First-principles data

When Y3Ni2Sn7 (space group Cmmm, orthorhombic) is calculated with r²SCAN, the mean atoms-in-molecules (AIM) basin volume for Y is 17.7 Å³, the mean atoms-in-molecules (AIM) basin volume for Ni is 16.2 Å³ and the mean atoms-in-molecules (AIM) basin volume for Sn is 27.5 Å³.
When RaLuCuSe3 (space group Cmcm, orthorhombic) is calculated with r²SCAN+rVV10, the mean atoms-in-molecules (AIM) basin volume for Ra is 29.8 Å³, the mean atoms-in-molecules (AIM) basin volume for Lu is 14.3 Å³, the mean atoms-in-molecules (AIM) basin volume for Cu is 14.3 Å³ and the mean atoms-in-molecules (AIM) basin volume for Se is 31.7 Å³.
When Ba3SrNb2O9 (space group P-3m1, trigonal) is calculated with r²SCAN, the mean atoms-in-molecules (AIM) basin volume for Ba is 23.9 Å³, the mean atoms-in-molecules (AIM) basin volume for Sr is 15.3 Å³, the mean atoms-in-molecules (AIM) basin volume for Nb is 9.0 Å³ and the mean atoms-in-molecules (AIM) basin volume for O is 14.5 Å³.
We ran r²SCAN on Ca3Zn2Ga9 (space group Immm, orthorhombic) and found that its mean atoms-in-molecules (AIM) basin volume for Ca is 13.9 Å³, its mean atoms-in-molecules (AIM) basin volume for Zn is 17.6 Å³ and its mean atoms-in-molecules (AIM) basin volume for Ga is 21.1 Å³.
When TmTiGe (space group P4/nmm) is calculated with r²SCAN, the mean atoms-in-molecules (AIM) basin volume for Tm is 17.2 Å³, the mean atoms-in-molecules (AIM) basin volume for Ti is 14.3 Å³ and the mean atoms-in-molecules (AIM) basin volume for Ge is 29.3 Å³.
When spinel ZnIn2O4 (space group Fd-3m) is calculated with r²SCAN, the mean atoms-in-molecules (AIM) basin volume for Zn is 11.8 Å³, the mean atoms-in-molecules (AIM) basin volume for In is 11.3 Å³ and the mean atoms-in-molecules (AIM) basin volume for O is 13.6 Å³.
When Mg3Pd3In2 (space group Immm, orthorhombic) is calculated with r²SCAN, the mean atoms-in-molecules (AIM) basin volume for Mg is 6.2 Å³, the mean atoms-in-molecules (AIM) basin volume for Pd is 26.6 Å³ and the mean atoms-in-molecules (AIM) basin volume for In is 25.2 Å³.
We ran r²SCAN on Ba2SiS8O28 (space group P21/c, monoclinic) and found that its mean atoms-in-molecules (AIM) basin volume for Ba is 24.3 Å³, its mean atoms-in-molecules (AIM) basin volume for Si is 2.5 Å³, its mean atoms-in-molecules (AIM) basin volume for S is 3.8 Å³ and its mean atoms-in-molecules (AIM) basin volume for O is 16.5 Å³.
We ran r²SCAN on Ca3AuSn2 (space group P4/mmm, tetragonal) and found that its mean atoms-in-molecules (AIM) basin volume for Ca is 14.7 Å³, its mean atoms-in-molecules (AIM) basin volume for Au is 33.6 Å³ and its mean atoms-in-molecules (AIM) basin volume for Sn is 40.5 Å³.
When Ca2Rh3Sn5 (space group Cmc21) is calculated with r²SCAN, the mean atoms-in-molecules (AIM) basin volume for Ca is 13.5 Å³, the mean atoms-in-molecules (AIM) basin volume for Rh is 23.1 Å³ and the mean atoms-in-molecules (AIM) basin volume for Sn is 23.2 Å³.
When BaMn2Am2O7 (space group I4/mmm, tetragonal) is calculated with r²SCAN+U, the mean atoms-in-molecules (AIM) basin volume for Ba is 20.6 Å³, the mean atoms-in-molecules (AIM) basin volume for Mn is 7.4 Å³, the mean atoms-in-molecules (AIM) basin volume for Am is 17.6 Å³ and the mean atoms-in-molecules (AIM) basin volume for O is 12.1 Å³.
When Nb2MnSi3 (space group P63/mmc, hexagonal) is calculated with r²SCAN, the mean atoms-in-molecules (AIM) basin volume for Nb is 13.9 Å³, the mean atoms-in-molecules (AIM) basin volume for Mn is 11.7 Å³ and the mean atoms-in-molecules (AIM) basin volume for Si is 13.6 Å³.